1. In2NP (P-6m2): LDA (remark: doubtful) density of states within about 0.2 eV of the Fermi level 0.208 states/eV per atom
2. ordered Hf0.5Ti0.5N (P4/mmm), (001) biaxial strain, ε = -1%: PBEsol density of states within about 0.2 eV of the Fermi level 0.392 states/eV per atom, mean Fermi velocity 7.514 10⁵ m/s, energy relative to the unstrained cell 4.736 meV/atom, mean in-plane stress, positive in tension -7.200 GPa
3. CaF2-type nickel disilicide, P = 4.5 GPa: PBEsol density of states within about 0.2 eV of the Fermi level 0.290 states/eV per atom, mean Fermi velocity 6.453 10⁵ m/s
4. LiIrIn2 (Fm-3m): PBEsol density of states within about 0.2 eV of the Fermi level 0.362 states/eV per atom, mean Fermi velocity 8.982 10⁵ m/s
5. TaHf3N4 (R-3m), at 1.5 GPa: vdW-DF-cx density of states within about 0.2 eV of the Fermi level 0.341 states/eV per atom
6. ReSe4W (P-6m2), P = 1 GPa: r2SCAN density of states within about 0.2 eV of the Fermi level 0.541 states/eV per atom
7. Bi4CdCuGa4 (C222), P = 4.5 GPa: r2SCAN density of states within about 0.2 eV of the Fermi level 0.390 states/eV per atom
8. PtPb4 (P4/nbm): PBEsol density of states within about 0.2 eV of the Fermi level 0.500 states/eV per atom